Calculated properties

TlPbGaH6 in P3m1 | DFT-r2SCAN (remark: doubtful) | average first-shell bond length around the H site 1.785 Å
KSeO2H in P2_1/m, monoclinic | DFT-PBEsol | average first-shell bond length around the H site 1.556 Å